Simulation summary

[r2SCAN] YAG (yttrium aluminium garnet) (space group Ia-3d, #230), Fe interstitial (remark: a lower state may be missing): number of unpaired electrons in the +3 charge state = 5, number of unpaired electrons in the +2 charge state = 4, number of unpaired electrons in the +1 charge state = 3, number of unpaired electrons in the 0 charge state = 0.0, number of unpaired electrons in the -1 charge state = 1, μ_Fe in the PAW sphere at defect charge state q = +3 = 3.97 μ_B
[r2SCAN] ordered In0.25Al0.75P (space group P-43m, #215), substitutional Rh on the In site, atomically ordered alloy (remark: the spin is unsure): number of unpaired electrons in the +2 charge state = 0.0, number of unpaired electrons in the +1 charge state = 1, number of unpaired electrons in the -1 charge state = 3, number of unpaired electrons in the -2 charge state = 2, μ_Rh in the PAW sphere at defect charge state q = +1 = 0.39 μ_B, μ_Rh in the PAW sphere at defect charge state q = -1 = 1.37 μ_B
[r2SCAN+rVV10] ordered Mg0.5Zn0.5Se (space group P-4m2, #115), Mn interstitial, atomically ordered alloy (remark: a lower state may be missing): number of unpaired electrons in the +2 charge state = 5, number of unpaired electrons in the +1 charge state = 4, number of unpaired electrons in the 0 charge state = 3, μ_Mn in the PAW sphere at defect charge state q = +2 = 4.25 μ_B, μ_Mn in the PAW sphere at defect charge state q = +1 = 3.87 μ_B, μ_Mn in the PAW sphere at defect charge state q = 0 = 3.44 μ_B
[r2SCAN+rVV10] ZnTe (space group F-43m), Mo on Zn's site (remark: the spin is unsure): number of unpaired electrons in the +2 charge state = 2, number of unpaired electrons in the +1 charge state = 3, number of unpaired electrons in the -1 charge state = 1, number of unpaired electrons in the -2 charge state = 0.0
[r2SCAN] zinc-blende cadmium monosulfide (space group F-43m, #216), substitutional Ir on the Cd site (remark: the spin is unsure): number of unpaired electrons in the +3 charge state = 0.0, number of unpaired electrons in the +2 charge state = 1, number of unpaired electrons in the 0 charge state = 3, μ_Ir in the PAW sphere at defect charge state q = +2 = 0.49 μ_B, μ_Ir in the PAW sphere at defect charge state q = 0 = 1.80 μ_B
[r2SCAN] ordered Sc0.125Al0.875N (space group Cm, #8), W interstitial, atomically ordered alloy (remark: the spin is unsure; a lower state may be missing): number of unpaired electrons in the -1 charge state = 1, number of unpaired electrons in the -2 charge state = 2